SrCaAu2Zn (Imm2), +2% uniaxial strain along [001] | r2SCAN-L | computed bandgap: 0.0 eV
trigonal BaNa2O2 (No. 164) | PBEsol | bulk modulus K: 61 GPa
tetragonal SnTiMg2 (No. 123) | PBEsol (remark: without LO-TO splitting) | maximum zone-center phonon frequency (no LO-TO splitting): 296 cm⁻¹
rhombohedral ZnCuPtSr (No. 160) | MACE-MPA-0 (machine-learned potential) (remark: without LO-TO splitting) | maximum zone-center phonon frequency (no LO-TO splitting): 198 cm⁻¹
orthorhombic Bi3Zn4Ba2P (No. 21), under biaxial strain of -1.5% in the (001) plane | PBEsol (remark: doubtful) | near-Fermi-level density of states (DOS, window half-width ≈ 0.2 eV): 0.247 states/eV per atom | E_strained − E_unstrained: 4.172 meV/atom
tetragonal Ca4RbP2As (No. 123) | MS1 | electron effective mass: 0.49 m0
cubic RuLuRbH6 (No. 216) | r2SCAN (remark: without LO-TO splitting) | maximum zone-center phonon frequency (no LO-TO splitting): 1801 cm⁻¹
monoclinic ordered Sr2Zn0.5Cd0.5PAs (No. 6) | SevenNet-l3i5 (machine-learned potential) | formation enthalpy: -0.9 eV per atom
monoclinic LHO (La2Hf2O7) (No. 12) | r2SCAN+D3(BJ)-ATM | formation enthalpy: -3.7 eV per atom
hexagonal ZnRuLa (No. 187) | OFR2 (remark: doubtful) | avg. Fermi velocity vF: 3.245 10⁵ m/s
tetragonal Ga2Ru2LaC (No. 123) | PBEsol | formation enthalpy: -0.5 eV per atom
tetragonal Ag2Ba2SeTeBr2 (No. 99) | PET-MAD-S 1.6+D3(BJ) (machine-learned potential) | C44: 20.35 GPa | isotropic Poisson ratio (VRH): 0.303 | polycrystalline longitudinal elastic wave velocity vl: 2.998 km/s | transverse elastic wave velocity in the polycrystal: 1.593 km/s | ΘD (elastic): 172.4 K